Simulation summary

With r2SCAN+U, we obtain for triclinic LaNiO<sub>4</sub> [#2] a La 5d orbital occupancy per atom of 1.0, a VBM-referenced center of mass of the occupied La 5d partial DOS of -3.05 eV, a La 4f orbital occupancy per atom of 0.2, a VBM-referenced center of mass of the occupied La 4f partial DOS of -1.86 eV, a Ni 3d orbital occupancy per atom of 8.0 and a VBM-referenced center of mass of the occupied Ni 3d partial DOS of -3.91 eV.
With r2SCAN+rVV10 shifted to the HSE06 gap, we obtain for Cs4La3USe8 [R-3m] a long-wavelength refractive index of 2.28, an ion-clamped dielectric constant of 5.21, a refractive index at a wavelength of 589 nm of 2.29, a birefringence Δn at long wavelengths of 0.211, a 589 nm birefringence of 0.086 and a direct absorption onset at α = 1 μm⁻¹ of 1.34 eV.
Calculations on hexagonal CsGdSTe [#187] with r2SCAN+rVV10 yield a hole effective mass in the ab plane of 0.61 mₑ.
With r2SCAN, we obtain for Rb2SiH2F4 [C2/m] a stiffness matrix element C<sub>44</sub> of 16.0 GPa, a stiffness matrix element C<sub>55</sub> of 6.9 GPa, a stiffness matrix element C<sub>66</sub> of 16.8 GPa, a stiffness matrix element C<sub>15</sub> of 10.6 GPa, a stiffness matrix element C<sub>25</sub> of -1.2 GPa and a stiffness matrix element C<sub>35</sub> of 3.7 GPa.
With r2SCAN, we obtain for Zr2AgZn2 [P4/mbm] an electric field gradient V<sub>zz</sub> at Zn of -2.64 ×10²¹ V/m², a η<sub>Q</sub>(Zn) of 0.72, a magnitude of C<sub>Q</sub>(Zn) of 7.79 MHz and a maximum zinc nuclear quadrupole resonance (NQR) frequency of 2.16 MHz.
With HSE06, we obtain for RbCeCoF6 [Imma] a calculated smallest direct band-gap energy E<sub>g</sub>,dir of 4.39 eV.
Calculations on SrZn2Al [Cmcm] with r2SCAN yield a bare plasma frequency ω<sub>pl</sub> of 4.31 eV, a Fermi velocity v<sub>F</sub> (rms) of 6.55 ×10⁵ m/s, a ρλ of 18.5 ×10⁻¹⁶ Ω m², a lowest Drude plasma frequency of 3.62 eV, a Drude plasma energy (maximum over directions) of 4.91 eV and a resistivity scaling figure of merit ρλ for the best axis of 15.3 ×10⁻¹⁶ Ω m².
With r2SCAN, we obtain for cubic Zr<sub>4</sub>Fe<sub>7</sub>Si<sub>6</sub> (zirconium iron silicide) [#229] a magnetic moment of 0.00 μB/atom.
Calculations on hexagonal Fr<sub>2</sub>NaSb (francium sodium antimonide) [#194] with r2SCAN+rVV10 yield an electron effective mass m* of 0.14 mₑ.
With r2SCAN, we obtain for tetragonal La<sub>4</sub>CuZn intermetallic [#123] a Cu magnetic moment of -0.03 Bohr magnetons and a Zn magnetic moment of -0.07 Bohr magnetons.
With r2SCAN, we obtain for monoclinic Sr<sub>6</sub>PtAg<sub>2</sub> intermetallic [#14] a distance between the nearest strontium and platinum atoms of 2.94 Å and a distance between the nearest strontium and silver atoms of 3.27 Å.
With r2SCAN, we obtain for tetragonal CaAgF<sub>4</sub> (calcium silver fluoride) [#88] an electric field gradient V<sub>zz</sub> at Ag of -10.4 ×10²¹ V/m², a η<sub>Q</sub>(Ag) of 0.00, an electric field gradient V<sub>zz</sub> at Ca of 0.77 ×10²¹ V/m², a η<sub>Q</sub>(Ca) of 0.00, a magnitude of C<sub>Q</sub>(Ca) of 0.761 MHz and a maximum calcium nuclear quadrupole resonance (NQR) frequency of 0.163 MHz.
Calculations on NiAlCr4S8 [F-43m] with r2SCAN shifted to the HSE06 gap yield a coefficient of direct absorption for 589 nm light of 6.0 per μm and an ideal solar conversion efficiency of a 0.5 micron thick PV cell without phonon-assisted absorption of 21.8 %.
With r2SCAN, we obtain for AgV2O6H [C2/c] a formation enthalpy of -1.90 eV per atom.
With r2SCAN, we obtain for ZnPt(CN)4 [P42/mcm] a N 2p orbital occupancy per atom of 3.8 and a VBM-referenced center of mass of the occupied N 2p partial DOS of -2.87 eV.
With r2SCAN, we obtain for tetragonal TiTa<sub>3</sub>Ir<sub>4</sub> intermetallic [#123] (remark: metallic, and in good metals electrons carry most of the heat) a Pugh ratio (K/G) of 2.55, a longitudinal speed of sound of 4.90 km/s, a transverse elastic wave velocity v<sub>t</sub> of 2.49 km/s, an average acoustic velocity of 2.79 km/s, a θ<sub>D</sub> of 332 K and a minimum lattice thermal conductivity κ<sub>min</sub> of 0.88 W/m-K.
Calculations on Lu3HgN [Pm-3m] with r2SCAN yield a mean atomic volume of 19.9 Å^3/atom.
With r2SCAN, we obtain for Sc3Zr2Ag3 [Immm] a formation enthalpy of -0.15 eV per atom.
With r2SCAN+U, we obtain for triclinic Fe<sub>4</sub>MgO<sub>16</sub>P<sub>4</sub> [#2] a mean Bader basin volume V<sub>Bader</sub> of Mg of 5.0 Å^3, a mean Bader basin volume V<sub>Bader</sub> of Fe of 9.0 Å^3, a mean Bader basin volume V<sub>Bader</sub> of P of 2.8 Å^3 and a mean Bader basin volume V<sub>Bader</sub> of O of 14.5 Å^3.
Calculations on cubic MgAgP (magnesium silver phosphide) [#216] with r2SCAN yield an energy separation between the two highest valence bands of 0.00 eV.
With r2SCAN+rVV10, we obtain for monoclinic C<sub>14</sub>H<sub>11</sub>Br<sub>2</sub>N [#4] a bulk elastic modulus of 12 GPa.
Calculations on MnPtZn2 [Pmmn] with r2SCAN yield a volume dependence of the magnetic moment, ∂ln m/∂ln V of 0.42 and a hydrostatic bulk modulus of 139 GPa.
With r2SCAN+rVV10, we obtain for SrCaPdAl [R3m] a stiffness matrix element C<sub>11</sub> of 49.5 GPa, a stiffness matrix element C<sub>12</sub> of 35.0 GPa, a stiffness matrix element C<sub>13</sub> of 17.9 GPa, a stiffness matrix element C<sub>33</sub> of 28.4 GPa, a stiffness matrix element C<sub>44</sub> of 7.1 GPa and a stiffness matrix element C<sub>14</sub> of 3.1 GPa.
With r2SCAN+U, we obtain for triclinic MgNiO<sub>7</sub>P<sub>2</sub> [#2] an electric field gradient V<sub>zz</sub> at Mg of -1.00 ×10²¹ V/m², a η<sub>Q</sub>(Mg) of 0.75, a magnitude of C<sub>Q</sub>(Mg) of 4.82 MHz, a maximum magnesium nuclear quadrupole resonance (NQR) frequency of 1.33 MHz, an electric field gradient V<sub>zz</sub> at Ni of 8.26 ×10²¹ V/m² and a η<sub>Q</sub>(Ni) of 0.24.